Calculated properties

InAl4SbAs4 (Imm2) by sX-LDA → calculated E_g (direct) 1.248 eV